Computed values

rVV10 gives Hf2ZrSe2Te4 in P3m1 (under uniaxial strain of -1.6% in the [11-20] direction) (remark: without LO-TO splitting) a highest zone-center phonon frequency of 226 cm-1.

BEEF-vdW predicts that MgCdZn3O5 in R3m has a volume of 13.4 Å³/atom.

hybrid DFT (HSE06) predicts that LaGaSi in C2/m has a calculated band gap of 0.00 eV.

DFT (r2SCAN) predicts that YZr3Al8 in P3m1 has a resistivity from phonons at 300 K (in the basal plane) of 31.23 μΩ cm, a resistivity from phonons at 300 K (along c) of 34.36 μΩ cm, an electron-phonon coupling constant λ of 0.167 and an electrons' mean free path at 300 K of 9.261 nm.

DFT (r2SCAN) gives TiPtAuAg in I-4m2 a lowest optical phonon at the zone centre (negative if imaginary) of 88.64 cm⁻¹.

HISS predicts that NbPt3 in Pm-3m has a density of states within about 0.4 eV of the Fermi level of 0.895 states/eV per atom and a highest zone-centre vibration of the computed cell of 174.1 cm⁻¹.

DFT (PBEsol) gives Cs2Pb2I2Cl3Br in Amm2 a mean electronic relative permittivity of 4.809 and a long-wavelength refractive index (mean over directions) of 2.193.

hybrid DFT (HSE06) gives ScAg2Zn3 in P6/mmm (on the lattice of ScPd2Zn3) a density of states within about 0.2 eV of the Fermi level of 0.361 states/eV per atom.

DFT-LDA gives Ni2As2O7 in C2/m (pressure: 15 GPa) a largest spin moment on one atom of 1.570 μB.

DFT (r2SCAN) gives SrLaAu2P2 in P-3m1 a resistivity times mean free path, ρλ (along c) of 123.3 10⁻¹⁶ Ω m².

r2SCAN+D3(BJ) predicts that Tl2Ga2STe3 in P3m1 has an elastic constant C44 of 8.00 GPa and a Poisson's ratio (Hill average) of 0.261.

PET-MAD-S 1.6 (machine-learned potential) predicts that MgZnO2 in R3m (-1% isotropic strain within the (0001) plane) has a mean lattice thermal conductivity at 300 K of 45.21 W/(m K), a lattice thermal conductivity across the c axis at 300 K of 51.03 W/(m K), a lattice thermal conductivity along the c axis at 300 K of 33.58 W/(m K) and a mean lattice thermal conductivity at 300 K with a single isotope of each element of 49.48 W/(m K).

DFT (PBEsol) gives Pb4GeSn3 in Amm2 (-0.8% biaxial strain in the (010) plane) a volume of 36.0 Å³/atom.

r2SCAN+SOC predicts that Nb2Ru3Al in Cmmm has a formation energy of -0.52 eV/atom.

DFT (r2SCAN) gives BaIn2 in Imma a density of 6.230 g/cm³, a mean distance to the nearest neighbour of 3.188 Å, a lattice constant a of 5.273 Å, a lattice constant b of 8.611 Å, a lattice constant c of 8.615 Å and a mean distance from the Ba site to its 14 nearest neighbours of 3.819 Å.

HSE06+D3 predicts that PF5 in P63/mmc (at 0.5 GPa) has a volume of 13.1 Å³/atom.